First-principles data

Formula	Method	Remark	Result
dissociation of adsorbed CH<sub>3</sub>CH<sub>2</sub>CH<sub>2</sub>CH<sub>3</sub> into adsorbed CH<sub>3</sub>CH<sub>2</sub>CH<sub>2</sub>CH<sub>2</sub> and H on Ru(0001)	harmonic transition-state theory on RPBE//rev-vdW-DF2	the reactant is unbound in this method, so this means little	log10(k<sub>f</sub>/s⁻¹) at 200 °C 4.5; log10(k<sub>f</sub>/s⁻¹) at 300 °C 5.9; log10(k<sub>f</sub>/s⁻¹) at 400 °C 6.9
dissociation of adsorbed CHCCHCHCC into adsorbed CCCHCHCC and H on Mo(111)	harmonic transition-state theory on r2SCAN+rVV10//rev-vdW-DF2	the same calculation in rev-vdW-DF2 missed its lab check on barriers	log10(k<sub>f</sub>/s⁻¹) at 200 °C 8.5; log10(k<sub>f</sub>/s⁻¹) at 300 °C 9.4; log10(k<sub>f</sub>/s⁻¹) at 400 °C 10.0; log10 of the reverse reaction rate per site in s⁻¹ at unit coverages and 300 °C 5.8